First-principles data

PET-OMat-S (machine-learned potential) predicts that Nb₄Ta₃W₂ (P-3m1, #164) has a second-order elastic constant C44 of 36.28 GPa, a Poisson's ratio (Voigt–Reuss–Hill average) of 0.429, a longitudinal sound velocity vl (polycrystalline) of 4.199 km/s, a polycrystalline transverse sound velocity of 1.480 km/s and a Debye temperature ΘD from the average sound velocity of 192.0 K.
PET-OMAD-S (machine-learned potential) gives Ga8N4As3Sb (P3m1) a second-order elastic constant C44 of 30.09 GPa, a Poisson's ratio (Voigt–Reuss–Hill average) of 0.344, a longitudinal sound velocity vl (polycrystalline) of 4.636 km/s, a polycrystalline transverse sound velocity of 2.261 km/s and a Debye temperature ΘD from the average sound velocity of 293.3 K.
PET-OMAD-S (machine-learned potential) gives Tl2Se (P-3m1) a second-order elastic constant C44 of 18.15 GPa, a Poisson's ratio (Voigt–Reuss–Hill average) of 0.301, a longitudinal sound velocity vl (polycrystalline) of 1.931 km/s, a polycrystalline transverse sound velocity of 1.030 km/s and a Debye temperature ΘD from the average sound velocity of 109.2 K.
PET-OMat-S (machine-learned potential) gives C₂FeLiO₆ (R-3, #148) (remark: not the ground state) a second-order elastic constant C44 of 20.04 GPa, a Poisson's ratio (Voigt–Reuss–Hill average) of 0.255, a longitudinal sound velocity vl (polycrystalline) of 6.361 km/s, a polycrystalline transverse sound velocity of 3.649 km/s and a Debye temperature ΘD from the average sound velocity of 566.8 K.